DFT results

- pristine Co(0001), surface Co atom (bonded to 9 Co, and to Hf of the adsorbate; 0.2 Å below the adsorbate-free surface's top heavy atom) beside intact adsorbed HfI4, coverage 1.19 per nm²: r²SCAN ΔSCF on r²SCAN+rVV10 geometries (remark: its lab check passed, but had no case like this; its calibration, in a metal, may not carry over; about the mean of a spin-split line) BE(Co 2p3/2) relative to the Fermi edge with single-line experimental calibration 778.53 eV